When the (010) Hg4CdSe4Te surface (Imm2, No. 44) (6.7 Å thick film) is calculated with PBE+D3(BJ) (remark: doubtful: it includes the strain energy of another functional's geometry), the γ_surf is 0.3 J/m^2.

When the (11-20) surface of TaVN2 (P-6m2) (7.2 Å film) is calculated with DFT (PBE), the γ_surf is 2.9 J/m^2.

We ran PET-OMat-S (machine-learned potential) on the (100) surface of MnFeNi2 (I-4m2) (7.1 Å film) and found that its γ_surf is 2.3 J/m^2.

We ran DFT (PBEsol) on the (010) Sn2CuPd surface (Pnnm, No. 58) (14.1 Å thick film) and found that its γ_surf is 1.1 J/m^2.